DFT results

Q: What does HSE06 on r2SCAN geometries give for an O atom (neighbours Ga at 1.86 Å (which has 4 O), Ga at 1.89 Å (3 O), Ga at 1.97 Å (4 O); 2.46 Å from the defect) at an O vacancy (charge +1; the missing O was bonded to 2 Ga and 2 Zn; nearest metals Ga at 1.8 Å, Ga at 2.0 Å, Zn at 2.5 Å, Zn at 2.5 Å and Zn at 2.8 Å) in amorphous ternary oxide containing gallium and zinc in a mole ratio of 2 to 1 (remark: a learned potential made the glass; this form is never the stable one in HSE06)?
A: The s-like net spin within the atom's PAW radius is 0.019 electrons and the atomic p spin population (PAW sphere) is 0.052 electrons.

Q: What does HSE06 on r2SCAN geometries give for an O atom (neighbours Ga at 1.82 Å (which has 4 O), Zn at 1.94 Å (4 O), Zn at 1.96 Å (4 O); 2.59 Å from the defect) at interstitial H (charge 0; as H on metal; nearest metals Zn at 1.7 Å, Zn at 1.8 Å, Ga at 2.6 Å, Ga at 3.3 Å and Zn at 3.3 Å) in InGaZnO$_{4}$ in a low-density amorphous state at 5.53 g/cm³ (remark: a learned potential made the glass; this form is never the stable one in HSE06)?
A: The s-like net spin within the atom's PAW radius is 0.003 electrons and the atomic p spin population (PAW sphere) is 0.043 electrons.